Calculations on BiNbC2 (R3m) with HSE06@PBE yield a computed bandgap of 0.9 eV.
With SevenNet-0 (machine-learned potential), we obtain for the (1 1 0) TiCoCuAl surface (P4mm) (thickness t = 5.9 Å) an E_surf of 1.5 J/m^2.
With GGA-PBEsol, we obtain for the (0 0 1) CoCu₂ surface (I4/mmm) (thickness t = 11.0 Å) a magnetic moment per atom of 0.6 μB per atom.
With GGA-PBEsol, we obtain for the (1 0 0) ZrTiGe₂Si₂ surface (C2) (thickness t = 6.6 Å) an electron work function of 4.1 eV.
With GGA-PBEsol, we obtain for a neutral vacancy on the Hf sublattice in HZO (P-4m2) (supercell size: 24 atoms, reference: pure elements) a defect formation energy of 16.8 eV.
With WC, we obtain for the (10-10) NbMo₂ surface (P-3m1) (thickness t = 7.7 Å) a computed bandgap of 0.0 eV.
Calculations on a neutral vacancy on the C sublattice (next to 4 Zr) in ZrSiC₂ (P3m1) (32-atom supercell) with r²SCAN yield a mean outward relaxation of the nearest neighbours around the defect of -0.064 Å and a maximum host-atom displacement Δr_max of 0.086 Å.
Calculations on a (111) film of Cu₃Ni (~8 Å thick) with GGA-PBE yield a D(E) averaged from about 0.2 eV below to about 0.2 eV above EF of 0.513 states/eV per atom.